Calculated properties

Compound & Symmetry & System & Functional & Site-averaged isomer shift δ$_{IS}$ (CaSnO$_{3}$ or SnO$_{2}$ reference) [mm/s] \\
\hline
Sn$_{2}$Cu$_{3}$Ca & C2/m & 119Sn Mössbauer parameters & r2SCAN meta-GGA & 1.83 \\
Ba2Pd3InSn4 & P-4m2 & 119Sn Mössbauer spectrum & r2SCAN meta-GGA & 1.98 \\
Sn$_{2}$Ni$_{3}$Zr$_{2}$ & R3m & 119Sn Mössbauer parameters & r2SCAN meta-GGA & 1.39 \\
Sn$_{3}$AgY & Pbcm & 119Sn Mössbauer parameters & r2SCAN meta-GGA & 2.31 \\
Sn$_{9}$In$_{2}$Ba & R$\bar{3}$m & 119Sn Mössbauer parameters & r2SCAN meta-GGA & 2.68 \\
Sn$_{6}$Cu$_{3}$La$_{2}$ & Cmcm & 119Sn Mössbauer parameters & r2SCAN meta-GGA & 2.02 \\
Sn5(BF4)F9 & P21/c & 119Sn Mössbauer spectrum & r2SCAN+rVV10 & 3.68 \\
SrNiAuSn2 & P4/nmm & 119Sn Mössbauer spectrum & r2SCAN meta-GGA & 1.87 \\